Q: What does DFT-PBE give for Au1 Cu1 Sn2 (No. 156) (-3.6% equibiaxial strain in (0001))?
A: The V/N is 20.6 Å^3/atom.

Task: estimate the DFT-PBE result for Ge4 Se3 Te1 (No. 160) (8 GPa).
Answer: V/N 21.4 Å^3/atom